Computed values

Pb3Hg2Se5 [R3m] was studied in r2SCAN, where its average electron effective mass equals 0.15 m_0.

Within optPBE-vdW, MgCdZn2Te4 [Cm] is found to have an average electron effective mass of 0.09 m_0.

Within LDA, WTa₂HfO₁₀ [No. 99] is found to have an average electron effective mass of 0.92 m_0.

Within LDA, K₂HfBr₆ (potassium hexabromohafnate) [No. 12] (remark: doubtful) is found to have an average electron effective mass of 1.55 m_0.

NbTaSnO₆ [No. 8] was studied in LDA, where its average electron effective mass equals 1.02 m_0.

Within r2SCAN, BiYRb₂Te₄ [No. 10] (remark: doubtful) is found to have an average electron effective mass of 0.28 m_0.

K₂RbI₃ [No. 164] was studied in PBEsol, where its average electron effective mass equals 0.32 m_0.

Within PBEsol+D3(BJ), ZnCdH2O2F2 [Pm] is found to have an average electron effective mass of 0.36 m_0.

Within r²SCAN+D3(BJ)-ATM, InSrBaAsO₆ [No. 216] is found to have an average electron effective mass of 0.19 m_0.

Within r2SCAN, CsRbCd2P2 [P-3m1] is found to have an average electron effective mass of 0.08 m_0.

Zn₅MgTeSSe₄ [No. 8] was studied in r²SCAN+D3(BJ), where its average electron effective mass equals 0.15 m_0.

HgBa₂O₃ [No. 166] was studied in r2SCAN (remark: doubtful: two programs disagree under PBEsol), where its average electron effective mass equals 0.83 m_0.

GaAlCr₂S₆ [No. 8] was studied in r²SCAN+rVV10, where its average electron effective mass equals 1.01 m_0.

AlGaHgTeS₂Se [No. 1] was studied in r2SCAN, where its average electron effective mass equals 0.19 m_0.

ZrSnBr₆ [No. 148] was studied in TASK, where its average electron effective mass equals 0.61 m_0.

MgAl2B2O7 [R32] was studied in r2SCAN, where its average electron effective mass equals 0.51 m_0.

Rb3RhH6 [Fm-3m] was studied in WC, where its average electron effective mass equals 0.53 m_0.

Cu₃PO₄ (copper(I) phosphate) [No. 164] was studied in rVV10, where its average electron effective mass equals 0.80 m_0.

Within M11-L, Al₆P₅As [No. 21] is found to have an average electron effective mass of 0.41 m_0.

Within TM, CsKCd2SPo2 [Cm] is found to have an average electron effective mass of 0.15 m_0.

Within r²SCAN+D3(BJ), Be3ZnAt8 [C2] is found to have an average electron effective mass of 0.59 m_0.

SrSiO₃ (strontium metasilicate) [No. 19] was studied in LDA, where its average electron effective mass equals 0.43 m_0.

ordered Ba₀.₇₅Ca₀.₂₅Se [No. 123] was studied in r2SCAN, where its average electron effective mass equals 0.44 m_0.

Within TASK, Cd2AlPO2 [Cmc21] is found to have an average electron effective mass of 0.23 m_0.